Simulation summary

Q: What does r²SCAN+rVV10 on rescaled PBEsol geometries give for the {100}-microfaceted close-packed step (A step) on the (111) surface of nickel [#225] (no reconstruction, monolayer-high, from the (223) vicinal surface with 9.9 Å wide terraces) (remark: such dipoles came out smaller than the few measured ones)?
A: The step dipole moment per repeat unit (positive when it reduces the work function) is 0.128 D.

Q: What does PBEsol give for the step along [0-11] (that of faces tilted towards (100)) on the (211) surface of W [Im-3m] (unreconstructed, one layer high, from the vicinal (311) surface with terraces 7.3 Å wide) (remark: such dipoles came out smaller than the few measured ones)?
A: The step dipole moment per repeat unit (positive when it reduces the work function) is 0.211 D.